Sc4C in P-3m1, (10-12) surface, ending in half a plane of C over Sc / r²SCAN / work function Φ 3.0 eV
ScNi2Al in Fm-3m, (100) surface, ending in ScAl over 2 Ni / r²SCAN / work function Φ 3.6 eV
orthorhombic intermetallic TaGa<sub>2</sub> in Cmcm, no. 63, (001) facet, terminated by a half-occupied layer of TaGa<sub>2</sub>, with TaGa<sub>2</sub> beneath / r²SCAN / work function Φ 4.4 eV
L12 Ir<sub>3</sub>Hf, (110) facet, terminated by 2 Ir, with HfIr beneath / r²SCAN / work function Φ 4.7 eV
trigonal Y<sub>3</sub>As<sub>2</sub>P in P-3m1, no. 164, (10-12) facet, Y<sub>3</sub>As<sub>2</sub>P-terminated, with Y<sub>3</sub>As<sub>2</sub>P beneath / r²SCAN / work function Φ 4.0 eV
cubic rhodium copper germanide Rh<sub>2</sub>CuGe in Fm-3m, no. 225, (100) facet, terminated by a half-occupied layer of CuGe, with 2 Rh beneath / r²SCAN / work function Φ 4.6 eV
DyCu2Ge2 in I4/mmm, (101) surface, ending in Cu over Ge / r²SCAN / work function Φ 4.8 eV
hexagonal intermetallic Zr<sub>6</sub>InSn in P-6m2, no. 187, (10-11) facet, ZrIn-terminated, with ZrSn beneath / r²SCAN / work function Φ 3.8 eV
tetragonal calcium copper gold silicide CaCuAuSi<sub>2</sub> in I-4m2, no. 119, (001) facet, terminated by a half-occupied layer of Ca, with Si beneath / r²SCAN / work function Φ 3.0 eV
tetragonal intermetallic La<sub>2</sub>CuAuAl<sub>6</sub> in P4mm, no. 99, (112) facet, terminated by 2 Al, with La<sub>2</sub>Al<sub>4</sub> beneath / r²SCAN / work function Φ 4.0 eV
orthorhombic lanthanum zinc oxide La<sub>3</sub>ZnO in Imma, no. 74, (011) facet, terminated by a half-occupied layer of O, with La beneath / r2SCAN+rVV10 / work function Φ 3.1 eV
orthorhombic magnesium copper phosphide MgCuP in Pnma, no. 62, (100) facet, Mg-terminated, with Cu beneath / r²SCAN / work function Φ 2.4 eV
Th6Mg23 in Fm-3m, (111) surface, ending in 3 Mg over Mg / r²SCAN / work function Φ 3.7 eV
tetragonal RuLaBN in P4/nmm, no. 129, (100) facet, RuLaBN-terminated, with RuLaBN beneath / r²SCAN / work function Φ 3.1 eV
MgPtSi in Pnma, (001) surface, ending in Mg over Si / r²SCAN / work function Φ 3.6 eV